First-principles data

Formula & Space group & expt. & Functional & E_form [eV per atom] \\
\hline
high-temperature hexagonal BaAl2O4 & - & BaAl2O4 (P63): formation enthalpy -2326 kJ/mol & r²SCAN & -3.32 \\
Cs4CoO2Te & Immm & - & r2SCAN+rVV10 & -1.16 \\
Si4C12ClF15 & P3 & - & r2SCAN+rVV10 & -2.04 \\
Mo(OH)3 & P-1 & - & r2SCAN+rVV10 & -1.31 \\